Computed values

| crystal | method | remark | computed lower sheet's gap [eV] | computed upper sheet's gap [eV] |
|---|---|---|---|---|
| Sb$_{2}$Te$_{2}$Se/HfS$_{3}$ vdW heterojunction | HSE06 with r2SCAN's spin-orbit shift | - | 1.937 | 0.762 |
| In2Se3-oct on PtO2 | HSE06 with r2SCAN's spin-orbit shift | - | 3.429 | 1.504 |
| GeH/MoTeS vdW heterojunction | HSE06 with r2SCAN's spin-orbit shift | unreliable, as it has next to no gap | 1.490 | 1.952 |
| SnSe on MoSeS | HSE06 with r2SCAN's spin-orbit shift | - | 1.938 | 1.510 |
| MoTe2 on GeSe | HSE06 with r2SCAN's spin-orbit shift | - | 1.819 | 1.367 |
| phosphorene/MoSSe vdW heterojunction | HSE06 with r2SCAN's spin-orbit shift | - | 1.938 | 1.554 |
| SnSe$_{2}$/Sb$_{2}$Te$_{2}$Se vdW heterojunction | HSE06 with r2SCAN's spin-orbit shift | unreliable, as it has next to no gap | 0.762 | 1.452 |
| phosphorene/HfS$_{2}$ vdW heterojunction | HSE06 with r2SCAN's spin-orbit shift | - | 2.007 | 1.554 |